DFT results

We ran r2SCAN on the (110) facet of Nb$_8$Ni (space group I4/mmm) (6.8 Å thick film) and found that its mean distance to the nearest neighbour is 2.734 Å, its distance between the film's outermost nuclei is 4.405 Å and its shortest distance between two atoms is 2.687 Å.